Calculated properties

RPBE gives diffusion of N within the plane of the Σ3 (111)/[1-10] symmetric tilt GB of FCC Rh (remark: the same calculation in r2SCAN missed its lab check) an activation energy Q for diffusion parallel to [1-10], incl. any defect formation of 0.99 eV, an activation energy Q for diffusion parallel to [11-2], incl. any defect formation of 0.99 eV, an activation energy difference relative to bulk diffusion, along the easiest direction of -0.14 eV and an activation enthalpy of s·δ·Dgb relative to volume diffusion, lowest-energy direction of -0.14 eV. GGA-PBEsol predicts that intergranular diffusion of Ge along the Σ5 (310)[001] symmetrical tilt boundary in fcc Au (remark: the same calculation in r2SCAN missed its lab check) has an activation energy Q for diffusion parallel to [1-30], incl. any defect formation of 0.89 eV. RPBE predicts that Al self-diffusion along the Σ5 (310)[001] symmetric tilt grain boundary in fcc Al (remark: the same calculation in r2SCAN missed its lab check) has an activation energy Q for diffusion parallel to [001], incl. any defect formation of 0.52 eV, an activation energy Q for diffusion parallel to [1-30], incl. any defect formation of 0.81 eV and an activation energy difference relative to bulk diffusion, along the easiest direction of -0.72 eV. r2SCAN meta-GGA gives B diffusion along the Σ5 (310)[001] symmetric tilt grain boundary in bcc W (remark: this method missed its lab check) an activation energy Q for diffusion parallel to [001], incl. any defect formation of 2.91 eV, an activation energy Q for diffusion parallel to [1-30], incl. any defect formation of 2.91 eV, an activation energy difference relative to bulk diffusion, along the easiest direction of 1.21 eV and an activation enthalpy of s·δ·Dgb relative to volume diffusion, lowest-energy direction of -3.05 eV. r2SCAN meta-GGA gives Cu self-diffusion along the Σ3 (111)[1-10] symmetric tilt grain boundary in fcc Cu (remark: this method missed its lab check) an activation energy Q for diffusion parallel to [1-10], incl. any defect formation of 1.94 eV, an activation energy Q for diffusion parallel to [11-2], incl. any defect formation of 1.94 eV and an activation energy difference relative to bulk diffusion, along the easiest direction of -0.02 eV. GGA-PBEsol gives Cu diffusion along the (21-31) twin boundary in hcp Ru (remark: the same calculation in r2SCAN missed its lab check) an activation energy Q for diffusion parallel to [-12-1-3], incl. any defect formation of 2.59 eV, an activation energy including any defect formation (in the plane, perpendicular to [-12-1-3]) of 3.14 eV, an activation energy difference relative to bulk diffusion, along the easiest direction of -2.43 eV and an activation enthalpy of s·δ·Dgb relative to volume diffusion, lowest-energy direction of -3.17 eV. r2SCAN meta-GGA predicts that intergranular diffusion of Ni along the Σ5 (210)[001] symmetrical tilt boundary in fcc Ag (remark: this method missed its lab check; may depend on the cell's width) has an activation energy Q for diffusion parallel to [001], incl. any defect formation of 0.87 eV, an activation energy Q for diffusion parallel to [1-20], incl. any defect formation of 0.94 eV, an activation energy difference relative to bulk diffusion, along the easiest direction of -0.77 eV and an activation enthalpy of s·δ·Dgb relative to volume diffusion, lowest-energy direction of -1.06 eV. RPBE gives Mo self-diffusion along the Σ19 (116)[1-10] symmetric tilt grain boundary in bcc Mo (remark: the same calculation in r2SCAN missed its lab check; may depend on the cell's width) an activation energy Q for diffusion parallel to [33-1], incl. any defect formation of 2.87 eV and an activation energy difference relative to bulk diffusion, along the easiest direction of -2.86 eV. RPBE gives Rh self-diffusion along the coincidence interface of Rh(111) with N-terminated wurtzite AlN(000-1) (4:3 supercell match, relative rotation 30°, with the strain (-0.1% and -0.1%) applied to AlN) (remark: the same calculation in r2SCAN missed its lab check; an idealized interface; may depend on the cell's width) an activation energy Q for diffusion parallel to [-101], incl. any defect formation of 1.85 eV, an activation energy Q for diffusion parallel to [1-21], incl. any defect formation of 1.85 eV and an activation energy difference relative to bulk diffusion, along the easiest direction of -1.58 eV.